DFT results

Formula	Case	Functional	Remark	Result
a-SiO2/a-InGaZnO4 stack	interstitial O (charge -2; 1.6 Å into the amorphous SiO2 from the interface; nearest its centre are O at 0.0 Å, Si at 1.6 Å and Si at 1.7 Å) in a stack	PBEsol on HSE06 geometries	atoms' shifts narrowly missed their lab check; one small model of the interface; includes a wider rearrangement of the stack; atoms move off their sites	initial-state O 1s binding-energy shift caused by the defect (one atom 2.7 Å from the defect's centre, the 2nd highest in value of 3 sorts there) -0.78 eV; initial-state O 1s binding-energy shift caused by the defect (one atom 2.7 Å from the defect's centre, the highest in value of 3 sorts there) -0.38 eV; initial-state O 1s binding-energy shift caused by the defect (one atom 2.8 Å from the defect's centre) -0.75 eV; initial-state O 1s binding-energy shift caused by the defect (one atom 2.9 Å from the defect's centre) -0.57 eV; initial-state Si 2p binding-energy shift caused by the defect (one atom 3.3 Å from the defect's centre) -0.54 eV; initial-state O 1s binding-energy shift caused by the defect (one atom 3.4 Å from the defect's centre, the 3rd highest in value of 3 sorts there) -2.29 eV
(100)-oriented orthorhombic Hf0.5Zr0.5O2 on amorphous SiO2	O vacancy with added N (charge +1; 0.6 Å into the orthorhombic Hf0.5Zr0.5O2 from the interface; nearest its centre are N at 0.0 Å, O at 1.5 Å and Zr at 2.0 Å) in a stack	PBEsol on HSE06 geometries	atoms' shifts narrowly missed their lab check; one small model of the interface; the alloy is an ordered stand-in; includes a wider rearrangement of the stack	initial-state O 1s binding-energy shift caused by the defect (one atom 1.5 Å from the defect's centre) 1.76 eV; initial-state Zr 3d binding-energy shift caused by the defect (one atom 2.0 Å from the defect's centre) 0.18 eV; initial-state Hf 4f binding-energy shift caused by the defect (one atom 2.1 Å from the defect's centre) 0.11 eV; initial-state Si 2p binding-energy shift caused by the defect (one atom 2.5 Å from the defect's centre) 0.50 eV; initial-state O 1s binding-energy shift caused by the defect (one atom 2.6 Å from the defect's centre) 0.26 eV; initial-state O 1s binding-energy shift caused by the defect (one atom 2.7 Å from the defect's centre) 0.30 eV